When monoclinic C₁₃H₈Br₃CuN₂O (Pc) is calculated with r2SCAN + spin-orbit coupling, the valence spin splitting is 56 meV and the conduction spin splitting is 0.00 meV.